{"compound": "NaMo2O4", "space_group": "Fd-3m", "method": "SCAN", "remark": "not the ground state", "calculated VBM–CBM gap [eV]": 0.00}
{"compound": "orthorhombic TaNbP₂", "space_group": "Pmma", "method": "SevenNet-l3i5 (machine-learned potential)", "formation energy from the elements [eV atom⁻¹]": -0.62}
{"compound": "rhombohedral LiNbS₃", "space_group": "R3c", "method": "WC", "remark": "doubtful: it includes the strain energy of another functional's geometry", "formation energy from the elements [eV atom⁻¹]": -0.97}
{"compound": "cubic SrSn₃", "space_group": "Pm-3m", "system": "at the lattice parameters of SrPb₃", "method": "PBE+D3(BJ)", "K_0 [GPa]": 27}
{"compound": "trigonal Ga₃Al₂InN₃P₃", "space_group": "P31m", "system": "-1.5% (11-20) biaxial strain", "method": "GGA-PBE", "strain-induced change in total energy [meV/atom]": 5.542, "half-trace of the in-plane stress tensor (compression negative) [GPa]": -3.431}
{"compound": "rhombohedral Cd₂PI", "space_group": "R3m", "system": "+0.75% (0001) biaxial strain", "method": "GGA-PBEsol", "strain along the (0001) plane normal [%]": -0.473}
{"compound": "hexagonal MgBa₆Sc", "space_group": "P-6m2", "method": "GGA-PBE", "density [g/cm3]": 3.728, "average nearest-neighbor distance ⟨d_NN⟩ [angstrom]": 4.021, "cell parameter a [angstrom]": 8.319, "c [angstrom]": 6.638, "Mg-site bond length averaged over the 12 nearest neighbours [angstrom]": 4.105}
{"compound": "hexagonal InScO₃", "space_group": "P6₃/mmc", "method": "GGA-PBE", "formation energy from the elements [eV atom⁻¹]": -2.46}